With r²SCAN, we obtain for an In atom (bonded to 4 O and 1 H; to 6 O without the defect; 2.36 Å from the defect) at an O vacancy holding one H (charge +1; as H on metal; the missing O was bonded to 2 In, 1 Ga and 1 Zn; nearest metals Ga at 1.8 Å, Zn at 2.2 Å, In at 2.6 Å, In at 2.8 Å and Ga at 3.3 Å) in amorphous InGaZnO4 (cooled at 270 K/ps) (remark: not checked against measurements; a learned potential made the glass; without the cell's charged background, about 0.2 eV higher per unit of positive charge; with the core hole its sign may differ) an In 1s XPS binding energy shift (initial-state approximation) referenced to the mean of all In sites in the defect-free film of 0.62 eV and a change in the atom's initial-state In 1s binding energy on introducing the defect of 0.34 eV.
Calculations on chlorine transfer from adsorbed Ta(NH2)Cl4 to the N-terminated ε-TaN(10-11) surface to form adsorbed Ta(NH2)Cl3 with harmonic transition-state theory on optB88-vdW//rev-vdW-DF2 (remark: the same calculation in rev-vdW-DF2 missed its lab check on barriers; a bond is so stretched that an adsorbate may be little more than its pieces) yield a lg(k_fwd/s⁻¹) at 200 °C of 11.8, a lg(k_fwd/s⁻¹) at 300 °C of 11.9 and a lg(k_fwd/s⁻¹) at 400 °C of 12.0.
With PBEsol on HSE06 geometries, we obtain for a C-for-O substitution (CO) in α-quartz silicon(IV) oxide (P3221) (charge -1, spin 1/2, about C1 symmetry, nucleus: O with 2 Si at 1.61 to 1.66 Å, 2.77 Å from the atom with the most spin) an isotropic part of the ¹⁷O hyperfine tensor of -2.36 MHz, a ¹⁷O dipolar hyperfine coupling T (A∥ = a_iso + 2T) of -3.19 MHz, a ¹⁷O quadrupolar coupling constant C_Q of -4.52 MHz and a net unpaired spin inside the atomic Voronoi polyhedron of 0.018 electrons.
Calculations on the gas-phase ion-pair formation e⁻ + OsMe2 → OsMe⁺ + CH3⁻ + e⁻ with r²SCAN-D4//ωB97X-D3(BJ) (remark: not checked against measurements) yield a thermochemical threshold at 0 K of 10.63 eV.
Calculations on CH3 on δ-Ni2Si(100), Ni-terminated, in the b < a < c axis setting with r²SCAN+rVV10//rev-vdW-DF2 (remark: the same calculation in rev-vdW-DF2 missed its lab check) yield an adsorption energy E_ads (negative = bound) of -2.15 eV and a formation energy relative to CH4(g) and H2(g) of 0.19 eV.
With r²SCAN+rVV10, we obtain for Be-substituted wurtzite ZnO (8.33% cation-site substitution) ((0001) film at +2% biaxial strain, one quasi-random Zn44Be4O48 cell, single domain) (remark: not checked against measurements) an elastic stiffness C11 of 213 GPa, an elastic stiffness C12 of 121 GPa, an elastic stiffness C13 of 110 GPa, an elastic stiffness C33 of 195 GPa and an elastic stiffness C44 of 46 GPa.
With optB88-vdW//rev-vdW-DF2, we obtain for MoCl5* → MoCl4* + Cl* on Mo(110) with 8.0 × 10¹⁴ Cl atoms/cm² present beforehand (1.12 nm² cell) (remark: the same calculation in rev-vdW-DF2 missed its lab check on clean surfaces' barriers; the layer rearranges into a higher form than its reference, and a lower one may exist; an adsorbed state may be short-lived; the barrier may be too high, as the path starts above the reactants' lowest state; the barrier may be too low, as DFT didn't follow the whole path) a forward activation barrier from the adsorbed reactant of 0.61 eV and a reverse activation barrier from the separately adsorbed products of 0.75 eV.
Calculations on an O atom (bonded to 2 In and 1 Ga at 1.90 to 2.06 Å) in amorphous oxide of In and Ga in the atomic ratio 1:1 (defect-free, quenched sample 2) with LAK on r²SCAN geometries (remark: such values missed their lab check; a learned potential made the glass) yield a ¹⁷O quadrupolar coupling constant C_Q of 5.32 MHz.